First-principles data

| formula | space group | functional | remark | result |
|---|---|---|---|---|
| Ca$_2$MnPd$_3$Sb$_4$ | P$\bar{4}$m2, #115 | DFT (r2SCAN) | - | 3d orbital population per Mn atom (occupied states) 5.5; centre of gravity of the occupied Mn 3d states with respect to the Fermi energy -3.36 eV; 4d orbital population per Pd atom (occupied states) 9.4; centre of gravity of the occupied Pd 4d states with respect to the Fermi energy -3.28 eV; 5s orbital population per Sb atom (occupied states) 1.7; centre of gravity of the occupied Sb 5s states with respect to the Fermi energy -9.68 eV |
| Re3Tc | P63/mmc | DFT (r2SCAN) | - | cell volume per atom 15 Å³/atom |
| Li2GdTmF8 | I-4 | DFT (r2SCAN) | - | energy separation between the spin-up and spin-down valence-band maxima 0.38 eV |
| RbC$_3$O$_3$ | C2/m, #12 | DFT (r2SCAN) | - | ΔE$_{hull}$ 264 meV atom⁻¹; cohesive energy E$_c$ 5.60 eV atom⁻¹; ρ$_{calc}$ 2.88 g/cm^3 |
| Fe$_2$Pd$_8$Zn | C2/m, #12 | DFT (r2SCAN) | metallic, and in good metals electrons carry most of the heat | Pugh ratio (K/G) 3.19; longitudinal acoustic velocity 4.78 km s⁻¹; transverse acoustic velocity 2.25 km s⁻¹; average sound velocity 2.53 km s⁻¹; Debye temperature θ$_D$ 309 K; minimum lattice thermal conductivity κ$_{min}$ 0.87 W/mK |
| La2RhBi4 | P-4m2 | r2SCAN+rVV10 | - | ratio of absorption cross-section to particle volume for a small sphere suspended in water at wavelengths of 400 to 700 nm 23 μm²/μm³; ratio of absorption cross-section to particle volume for a small sphere suspended in water at wavelengths of 700 to 1350 nm 5.0 μm²/μm³ |
| Mn$_2$Al$_3$ | I4/mmm, #139 | DFT (r2SCAN) | - | average Bader volume per Mn atom 15.5 Å³; average Bader volume per Al atom 13.3 Å³ |
| Cs$_4$CaGe$_3$Br$_{12}$ | Im$\bar{3}$m, #229 | r2SCAN+rVV10 | - | formation energy per atom -1.5 eV atom⁻¹ |
| Sn$_5$Po$_6$ | C2/m, #12 | r2SCAN+rVV10 | - | average Bader volume per Sn atom 26.7 Å³; average Bader volume per Po atom 40.4 Å³ |
| Ba3PtAg2 | P2/m | DFT (r2SCAN) | - | mean Bader charge on barium atoms 1.15 e; mean Bader charge on platinum atoms -1.62 e; mean Bader charge on silver atoms -0.92 e |
| BaNiZn$_2$ | Cmcm, #63 | DFT (r2SCAN) | - | real part of the dielectric constant at a wavelength of 633 nm -6.6; imaginary part of the dielectric function at 633 nm 13 |
| RbKAs$_3$ | Fmmm, #69 | r2SCAN+rVV10 | - | 4p orbital population per Rb atom (occupied states) 6.0; mean energy of the filled rubidium 4p states measured from the valence band edge -12.28 eV; 3p orbital population per K atom (occupied states) 6.0; mean energy of the filled potassium 3p states measured from the valence band edge -14.78 eV; 4s orbital population per As atom (occupied states) 1.7; mean energy of the filled arsenic 4s states measured from the valence band edge -10.93 eV |
| RbKHfO$_3$ | C2/c, #15 | DFT (r2SCAN) | - | binding energy per atom relative to free atoms (SOC included) 5.39 eV atom⁻¹ |
| RbCON$_4$H | P$\bar{1}$, #2 | DFT (r2SCAN) | - | elastic stiffness C44 3.3 GPa; elastic stiffness C55 3.8 GPa; elastic stiffness C66 13.5 GPa; elastic stiffness C14 -1.4 GPa; elastic stiffness C15 -1.9 GPa; elastic stiffness C16 1.9 GPa |
| Sr2PdSb2 | C2/m | hybrid DFT (HSE06) | - | calculated band-gap energy 0.0 eV |
| V$_4$SiC$_2$P | P$\bar{6}$m2, #187 | DFT (r2SCAN) | - | ratio of absorption cross-section to particle volume for a small sphere suspended in water at wavelengths of 400 to 700 nm 14 μm²/μm³; ratio of absorption cross-section to particle volume for a small sphere suspended in water at wavelengths of 700 to 1350 nm 4.1 μm²/μm³ |